Simulation summary

Within r2SCAN meta-GGA, the (10-10) face of Ti2CuAl3 (P6_3/mmc, No. 194) (8.9 Å film) is found to have a workfunction of 4.1 eV.

Within GGA-PBEsol, a Mg atom occupying a W lattice site in ε-W2C (1 in 18) is found to have an electronic DOS in a window of about ±0.4 eV centered on the Fermi energy of 0.478 states/eV per atom.

Within HSE06 hybrid DFT, Ba4InO (I4_1/a, No. 88) is found to have an electronic DOS in a window of about ±0.4 eV centered on the Fermi energy of 0.775 states/eV per atom.

The (11-20) surface of CsLiSnCl6 (P312) (6.5 Å film) was studied in HSE06 hybrid DFT, where its calculated direct band gap equals 4.496 eV.